DFT results

CuAlTe0.5Se1.5 (I-42d), random alloy by r2SCAN+rVV10 => volume 22.7 Å³ per atom
Ba5Nb2O9(O2) (C2/c), (110) surface, ending in half a plane of Ba4O2 over O by DFT-r2SCAN => work function 4.32 eV